{"formula": "low quartz (SiO2)", "case": "B(Si) center, charge -1, C2 symmetry, local vibrational mode: the highest of 2, in a phonon gap", "xc": "PBEsol at r2SCAN's lattice", "remark": "its lab check passed, but had no case like this; may lie within the host's longitudinal optical band", "harmonic vibrational wavenumber [cm^-1]": 898}
{"formula": "(110)-oriented silicon with hydrogen surface termination outside the reaction site", "case": "band of the Si-H stretch of SiH2 bonded to Cl and Si (2 modes per cell) at the reacting site before the step SiH2Cl* → SiH* + HCl(g) (at two bonded surface atoms (Si-SiH2Cl and Si-H)), A_cell = 1.3 nm²", "xc": "rev-vdW-DF2", "intensity-weighted mean harmonic frequency [cm^-1]": 2156}
{"formula": "H-terminated Si0.5Ge0.5(100)-(2×1) (one H per dimer atom)", "case": "band of the antisymmetric N-C stretch of CH3 bonded to N (mixed with the skeletal bend at Hf bonded to three N and Si; rock of CH3 bonded to N; 3 modes per cell) at the reacting site after the step Si-H* + Hf(NMe2)4 → Si-Hf(NMe2)3* + HNMe2, A_cell = 1.2 nm²", "xc": "r2SCAN+rVV10", "remark": "one random arrangement of the alloy; the product may have lower forms", "intensity-weighted mean harmonic frequency [cm^-1]": 1183}
{"formula": "gaseous MoOCl", "case": "name: chlorooxomolybdenum", "xc": "ωB97X-D3(BJ)", "harmonic normal-mode frequency no. 1 of 3 counted from the lowest [cm^-1]": 150, "harmonic normal-mode frequency no. 2 of 3 counted from the lowest [cm^-1]": 407, "harmonic normal-mode frequency no. 3 of 3 counted from the lowest [cm^-1]": 1058}
{"formula": "Ru(0001) (clean)", "case": "band of the Ru-S stretch of S bonded to C and three Ru (mixed with the skeletal bend at Ru bonded to 9 Ru and S; skeletal bend at S bonded to C and three Ru; the higher in wavenumber of 2 such; one mode per cell) at the reacting site after the step EtSH → SEt* + H* (EtSH dissociates at a bond to H), A_cell = 1.0 nm²", "xc": "rev-vdW-DF2", "remark": "such values missed their lab check in r2SCAN+rVV10; the product may have lower forms", "ω_harm [cm^-1]": 382}
{"formula": "gaseous TaO2Br⁺", "case": "doublet, cation of: bromodioxotantalum", "xc": "ωB97X-D3(BJ)", "harmonic normal-mode frequency no. 1 of 6 counted from the lowest [cm^-1]": 145, "harmonic normal-mode frequency no. 2 of 6 counted from the lowest [cm^-1]": 178, "harmonic normal-mode frequency no. 3 of 6 counted from the lowest [cm^-1]": 218, "harmonic normal-mode frequency no. 4 of 6 counted from the lowest [cm^-1]": 329, "harmonic normal-mode frequency no. 5 of 6 counted from the lowest [cm^-1]": 615, "harmonic normal-mode frequency no. 6 of 6 counted from the lowest [cm^-1]": 1032}
{"formula": "hydroxylated α-Al2O3(0001) surface with 15.3 bridging OH groups per nm²", "case": "band of the bend of CH bonded to two C and Hf (the 7th highest in wavenumber of 8 such; one mode per cell) at the reacting site after the step O-H* + Hf(MeCp)2Me(OMe) → O-Hf(MeCp)2(OMe)* + CH4, A_cell = 1.4 nm²", "xc": "DFT-PBEsol", "remark": "such values missed their lab check in r2SCAN+rVV10; the product may have lower forms", "ω_harm [cm^-1]": 803}
{"formula": "diamond(111), with one H on each top C atom", "case": "band of the symmetric Hf-Cl stretch of Cl bonded to Hf (one mode per cell) at the reacting site after the step C-H* + HfCl4 → C-HfCl3* + HCl, 0.9 nm² cell", "xc": "rev-vdW-DF2", "remark": "the product may have lower forms; less sure, as it couples to atoms that were held", "ω_harm [cm^-1]": 367}
{"formula": "NH2/NH-terminated β-Si3N4(0001) (6.0 NH2 nm⁻², 6.0 NH nm⁻²)", "case": "band of the wag of NH2 bonded to two Si (one mode per cell) at the reacting site after the step N-MoCl4* + NH3 → N-MoCl3(NH2)* + HCl (earlier: MoCl5 binds at N-H and loses Cl as HCl; one surface proton had also moved), A_cell = 1.5 nm²", "xc": "DFT-PBEsol", "remark": "such values missed their lab check in r2SCAN+rVV10; the product may have lower forms", "ω_harm [cm^-1]": 1250}
{"formula": "cubic In2O3", "case": "Si(In)-N(O) pair, charge 0, C1 symmetry, local vibrational mode: the 2nd highest of 7 found about its light atoms, mainly a stretch of O-Si", "xc": "DFT-r2SCAN", "remark": "its lab check passed, but had no case like this; the structure may be metastable in r2SCAN", "harmonic vibrational wavenumber [cm^-1]": 738, "harmonic frequency with the defect's ²⁸Si replaced by ³⁰Si [cm^-1]": 732}
{"formula": "InGaZnO4", "sg": "P2/m", "case": "O(i)-Sn(Ga) pair, Ga and Zn ordered in rows, charge -1, Cs symmetry, further mode above the host's phonon bands: the only one, largest on an O with 1 Ga, 1 Sn and 1 Zn as neighbours", "xc": "DFT-r2SCAN", "remark": "further local modes may be missing", "harmonic vibrational wavenumber [cm^-1]": 822}
{"formula": "Mo(110) (clean)", "case": "band of the in-plane vibration of H bonded to three Mo (mixed with the up-and-down vibration of H bonded to three Mo; 2 modes per cell) at the reacting site after the step NH3 → NH2* + H* (NH3 dissociates at a bond to H), A_cell = 1.1 nm²", "xc": "rev-vdW-DF2", "remark": "such values missed their lab check in r2SCAN+rVV10; the product may have lower forms", "intensity-weighted mean harmonic frequency [cm^-1]": 785}
{"formula": "4H-SiC", "sg": "P6_3mc", "case": "O(i)-Si(C) pair, 4H polytype, charge 0, C1 symmetry, further mode above the host's phonon bands: the only one, largest on a C with 4 Si and 1 O as neighbours", "xc": "DFT-r2SCAN", "remark": "the structure changed as it relaxed", "harmonic vibrational wavenumber [cm^-1]": 1009}
{"formula": "monoclinic HfO2", "case": "Ta(Hf)-Si(Hf) pair, charge +1, C1 symmetry, local vibrational mode: the 2nd highest of 2, mainly a stretch of O-Si", "xc": "PBEsol at r2SCAN's lattice", "remark": "its lab check passed, but had no case like this; may lie within the host's longitudinal optical band", "harmonic vibrational wavenumber [cm^-1]": 830}
{"formula": "(110)-oriented germanium with hydrogen surface termination outside the reaction site", "case": "band of the Ge-H stretch of GeH bonded to three Ge (2 modes per cell) at the reacting site before the step SiH3* → SiH* + H2(g) (at two bonded surface atoms (Ge-SiH3 and Ge-H)), A_cell = 1.4 nm²", "xc": "r2SCAN+rVV10", "intensity-weighted mean harmonic frequency [cm^-1]": 2060, "ν_anh (Morse estimate) [cm^-1]": 1979, "harmonic frequency ω of the deuterated analog (D for H) [cm^-1]": 1466}
{"formula": "GaN", "case": "B(Ga) center, charge 0, C3v symmetry, local vibrational mode: the highest of 4, 2-fold degenerate", "xc": "PBEsol at r2SCAN's lattice", "remark": "may lie within the host's longitudinal optical band", "harmonic vibrational wavenumber [cm^-1]": 748}
{"formula": "gaseous InH2Br", "case": "name: bromodihydridoindium", "xc": "ωB97X-D3(BJ)", "harmonic normal-mode frequency no. 1 of 6 counted from the lowest [cm^-1]": 262, "harmonic normal-mode frequency no. 2 of 6 counted from the lowest [cm^-1]": 404, "harmonic normal-mode frequency no. 3 of 6 counted from the lowest [cm^-1]": 546, "harmonic normal-mode frequency no. 4 of 6 counted from the lowest [cm^-1]": 592, "harmonic normal-mode frequency no. 5 of 6 counted from the lowest [cm^-1]": 1913, "harmonic normal-mode frequency no. 6 of 6 counted from the lowest [cm^-1]": 1916}
{"formula": "ordered Hf0.5Zr0.5O2", "sg": "Pc", "case": "C(O)-C(O) pair, polar orthorhombic phase, Hf and Zr in alternate (001) planes, charge -2, at a 4-fold site of O and a 3-fold site of O, C1 symmetry, local vibrational mode: the 2nd highest of 2, an asymmetric Hf-C-Zr stretch", "xc": "RPBE at r2SCAN's lattice", "remark": "its lab check passed, but had no case like this; may lie within the host's longitudinal optical band", "harmonic vibrational wavenumber [cm^-1]": 789}
{"formula": "fluorinated monoclinic ZrO2(-111), with 18.0 F per nm²", "case": "band of the antisymmetric Zr-F stretch of F bonded to three Zr (mixed with the Zr-F stretch of F bonded to two Zr; 3 modes per cell), 1.3 nm² cell", "xc": "DFT-PBEsol", "remark": "such values missed their lab check in r2SCAN+rVV10", "intensity-weighted mean harmonic frequency [cm^-1]": 502}
{"formula": "gaseous InHF", "case": "name: fluorohydridoindium", "xc": "ωB97X-D3(BJ)", "harmonic normal-mode frequency no. 1 of 3 counted from the lowest [cm^-1]": 417, "harmonic normal-mode frequency no. 2 of 3 counted from the lowest [cm^-1]": 561, "harmonic normal-mode frequency no. 3 of 3 counted from the lowest [cm^-1]": 1596}